First-principles data

bare Cu(111), ordered monolayer of the thiol C7H8S (R-SH → RS* + ½ H2, R = benzyl), 4.55 molecules per nm², 2 per cell by rev-vdW-DF2 (remark: not checked against measurements) => work function of the uncoated surface 5.07 eV
bare W(110), ordered monolayer of the thiol C12H23F3S (R-SH → RS* + ½ H2, R = 12,12,12-trifluorododecyl), 4.04 molecules per nm², 2 per cell by optB88-vdW on rev-vdW-DF2 geometries (remark: not checked against measurements; noisy by about 0.05 eV) => work function of the uncoated surface 5.07 eV